At the optB88-vdW level, BaPb3S4O12 (Pm) (remark: doubtful: it includes the strain energy of another functional's geometry) shows an energy of mixing from PbSO3 and BaSO3 in the Pnma structure of 3.920 meV/atom.